Computed values

Within r2SCAN on r2SCAN+rVV10 geometries, the reaction Si-O + HBr → Si-Br + H-O of one molecule with one Si-O bond in normal-density amorphous SiO$_2$ generated by bond switching (representative scissile bond of 1.61 Å, attacked Si center 4-fold coordinated by O, departing O 2-fold by Si with a bond angle of 146°) (remark: the same calculation in r2SCAN+rVV10 missed its lab check on reaction energies; the glass is a bond-switching model; the attacked bond doesn't fully break) is found to have a Δ$_r$E relative to the infinitely separated molecule and glass, negative if exoergic of 1.82 eV. the reaction CH2CHCH(CH2)O* → CH2CCH(CH2)O* + H* on Rh(100) was studied in optB88-vdW//rev-vdW-DF2 (remark: not checked against measurements), where its reaction energy relative to isolated adsorbed species, without coadsorbate interactions equals 0.30 eV. WO(C$_6$H$_6$)(a) → W(C$_6$H$_6$)(a) + O(a) on the W(110) facet was studied in rev-vdW-DF2 (remark: this method puts whole depositions too far uphill; an adsorbate's ring lies on the surface, and has nearly left its metal), where its reaction energy relative to isolated adsorbed species, without coadsorbate interactions equals 0.04 eV. Within RPBE//rev-vdW-DF2, CH$_3$CH$_2$OH(ads) → CH$_2$CH$_2$OH(ads) + H(ads) on Mo(110) at a (CH$_3$)$_3$CN precoverage of 2.9 nm⁻² (supercell area of 1.75 nm²) (remark: not checked against measurements) is found to have a reaction energy relative to isolated adsorbed species, without coadsorbate interactions of 0.35 eV. Within optB88-vdW//rev-vdW-DF2, 1,5-cyclooctadiene* → cyclo[CH$_2$CH$_2$CHCHCH$_2$CHCHCH]* + H* over Pt(111) (cod: 1,5-cyclooctadiene) (remark: not checked against measurements) is found to have a reaction energy relative to isolated adsorbed species, without coadsorbate interactions of -0.20 eV. SiH$_3$Cl* dissociation into SiH$_3$* and Cl* on the Si-terminated (112) surface of tetragonal MoSi$_2$ with 6.5 preadsorbed Br atoms per nm² (supercell area of 1.24 nm²) was studied in rev-vdW-DF2 (remark: not checked against measurements; the surface itself rearranges; the layer rearranges into a higher form than its reference, and a lower one may exist; the layer has a lower arrangement that the search missed), where its reaction energy relative to isolated adsorbed species, without coadsorbate interactions equals 0.16 eV. Within optB88-vdW//rev-vdW-DF2, the reaction N2* → 2 N* on Al/Cu-terminated η2-CuAl(001) (axes b < c < a) (remark: not checked against measurements) is found to have a reaction energy relative to isolated adsorbed species, without coadsorbate interactions of -0.84 eV. Si(CH$_3$)$_3$* → Si(CH$_3$)$_2$* + CH$_3$* on the Al/Cu-terminated θ-CuAl$_2$(101) surface was studied in rev-vdW-DF2 (remark: not checked against measurements), where its reaction energy relative to isolated adsorbed species, without coadsorbate interactions equals 0.27 eV. Within rev-vdW-DF2, the reaction Ti(C6H6)* → Ti* + C6H6* on N/Ti-terminated TiN(100) (remark: this method puts whole depositions too far uphill) is found to have a reaction energy relative to isolated adsorbed species, without coadsorbate interactions of 1.68 eV. hydrogen atom transfer from adsorbed 1,3-cyclohexadiene to the Ir(100) surface to leave the adsorbed CH$_2$CHCHCHCHCH ring (chd: 1,3-cyclohexadiene) was studied in RPBE//rev-vdW-DF2 (remark: not checked against measurements), where its reaction energy relative to isolated adsorbed species, without coadsorbate interactions equals -0.76 eV. The reaction Si-O + H2 → Si-H + H-O of one molecule with one Si-O bond in amorphous Hf2Si2O5N2 (mean over 3 typical bonds) was studied in PBE0-D3(BJ) on r2SCAN+rVV10 geometries (remark: the same calculation in r2SCAN+rVV10 missed its lab check on reaction energies; a learned potential made the glass; the search is unsure in glasses with a metal; at some sites the attacked bond doesn't fully break), where its Δ$_r$E relative to the infinitely separated molecule and glass, negative if exoergic equals 1.54 eV. Within r2SCAN+rVV10//rev-vdW-DF2, the reaction Ru(acac)2(CO)2* + O* → Ru(CH3C(O)CHC(CH2)O)(acac)(CO)2* + OH* on Ru(10-11) (acac: acetylacetonate) (remark: this method puts whole depositions too far uphill) is found to have a reaction energy relative to isolated adsorbed species, without coadsorbate interactions of -0.32 eV. NH$_3$_ads + O_ads → NH$_2$_ads + OH_ads on the Al-terminated D023-ZrAl$_3$(110) surface was studied in RPBE//rev-vdW-DF2 (remark: not checked against measurements), where its reaction energy relative to isolated adsorbed species, without coadsorbate interactions equals -0.44 eV. Within optB88-vdW//rev-vdW-DF2, H loss from cyclo[C(CH$_2$CH$_3$)CH$_2$CH$_2$CH$_2$CH]* to the surface, giving cyclo[C(CH$_2$CH$_3$)CH$_2$CH$_2$CHCH]* + H*, on Co/Si-terminated CoSi$_2$(110) (remark: not checked against measurements) is found to have a reaction energy relative to isolated adsorbed species, without coadsorbate interactions of 0.47 eV. Within RPBE//rev-vdW-DF2, the reaction Rh(cyclo[CCHCHCHCH])* → Rh* + cyclo[CCHCHCHCH]* on Si-terminated MnP-type RhSi(011) (axes b < a < c) precovered with 15.2 Si per nm² (supercell area of 1.58 nm²) (remark: this method puts whole depositions too far uphill; the surface itself rearranges; an adsorbed state may be short-lived) is found to have a reaction energy relative to isolated adsorbed species, without coadsorbate interactions of 0.31 eV. The etch step (*Ge)(*GeH)2Ge• + PF5(g) → (*Ge)(*GeH)2GeF + PF4(g) (the dangling bond taking F from PF5) on H-covered Ge(110) with one adatom bound to each topmost Ge (cell area 1.36 nm²) was studied in r2SCAN+rVV10 (remark: not checked against measurements), where its reaction energy ΔE$_r$ (free reactants → free products) equals 0.70 eV, its energy of the adsorbed products relative to the separated reactants equals 0.30 eV and its E$_{des}$ of the gaseous product equals 0.40 eV. Within r2SCAN+rVV10//rev-vdW-DF2, the surface reaction CH$_3$C* → CH$_3$* + C* on NiSi(010) with a mixed nickel/silicon termination (axes b < a < c) (remark: not checked against measurements) is found to have a reaction energy relative to isolated adsorbed species, without coadsorbate interactions of -0.06 eV. The reaction Sn-O + HBr → Sn-Br + H-O of one molecule with one Sn-O bond in SnO$_2$ (amorphous) (search over bonds of this kind, lowest result) was studied in r2SCAN+rVV10 (remark: this method missed its lab check on reaction energies; a learned potential made the glass; the search is unsure in glasses with a metal; includes a lasting rearrangement of the glass), where its Δ$_r$E relative to the infinitely separated molecule and glass, negative if exoergic equals -0.07 eV. Within RPBE//rev-vdW-DF2, SiH$_3$Cl* → SiH$_2$Cl* + H* on the Si-terminated NiSi$_2$(111) surface with 5.2 CH$_2$CHCH$_2$/nm² preadsorbed (supercell area of 1.15 nm²) (remark: not checked against measurements; the surface itself rearranges; the layer has a lower arrangement that the search missed; the search may have missed a lower arrangement of the layer) is found to have a reaction energy relative to isolated adsorbed species, without coadsorbate interactions of 0.12 eV. The reaction AlMe2* → AlMe* + Me* (further dissociation; following AlMe3 → AlMe2* + Me*; the grafted Al is bonded to two Al of the surface) on clean aluminum (111) surface (1.10 nm² supercell) was studied in RPBE//r2SCAN+rVV10 (remark: not checked against measurements), where its reaction energy equals 0.21 eV. The reaction N-H* + N-Mg(C5H5)* → (N)2Mg* + CpH (later ligand exchange; following N-H* + MgCp2 → N-Mg(C5H5)* + CpH; the grafted Mg is bonded to one N and two NH2 of the surface) on (0001) face of β-Si$_3$N$_4$ bearing 6.0 NH$_2$ and 6.0 NH per 100 Å² (cell area 1.50 nm²) was studied in HSE06-D3(BJ)//r2SCAN+rVV10 with a ωB97M-V cluster correction (remark: not checked against measurements), where its reaction energy ΔE with the products at infinite separation equals 1.85 eV, its ΔE$_{rxn}$ to the adsorbed products, prior to product desorption equals 1.23 eV and its ΔE$_{des}$ (gaseous product) equals 0.61 eV. The ligand transfer F* + TiCl4 → Cl* + TiFCl3, which hands Cl to a top Zr atom (originally bonded to 6 F; already with 2 Cl in place of as many F) on (100) crystal plane of beta-phase ZrF$_4$, as a surface (1.54 nm² supercell) was studied in r2SCAN+rVV10 (remark: not checked against measurements; other bonds change too), where its reaction energy ΔE = E(separated products) − E(separated reactants) equals 0.21 eV, its reaction energy before product desorption, relative to the separated reactants equals -0.93 eV and its E$_{des}$(product) equals 1.14 eV. Within RPBE//rev-vdW-DF2, the reaction CH3NH* → CH3* + NH* on Al/Ru-terminated RuAl(110) (remark: not checked against measurements) is found to have a reaction energy relative to isolated adsorbed species, without coadsorbate interactions of -0.27 eV. Within optB88-vdW//rev-vdW-DF2, the Langmuir–Hinshelwood step Ni(tmeda)Cl$_2$* + Al(C$_2$H$_5$)$_2$* → Ni(tmeda)Cl* + Al(C$_2$H$_5$)$_2$Cl* on Al-terminated Ni$_2$Al$_3$(10$\bar{1}$1) (tmeda: tetramethylethylenediamine) (remark: this method puts whole depositions too far uphill) is found to have a reaction energy relative to isolated adsorbed species, without coadsorbate interactions of -0.54 eV.